Simulation summary

With r2SCAN+D3(BJ), we obtain for Zn8BS9 (R3m) (far pair) (remark: doubtful) an interaction energy of the pair (negative for attraction) of -0.249 eV. Calculations on C₉GeMo₂Si₆W₂ (Cm, no. 8) (far configuration) with r2SCAN+SOC (remark: doubtful: it includes the strain energy of another functional's geometry) yield an interaction energy of the pair (negative for attraction) of -0.229 eV. With r2SCAN+rVV10, we obtain for Ag₁₅Au₆Ni₂Zn₁₀ (P1, no. 1) (far configuration) (remark: doubtful: it includes the strain energy of another functional's geometry) an interaction energy of the pair (negative for attraction) of 0.063 eV. Calculations on As₇Ge₄SiZn₄ (P1, no. 1) (middle impurity pair) with r2SCAN yield an interaction energy of the pair (negative for attraction) of 0.026 eV.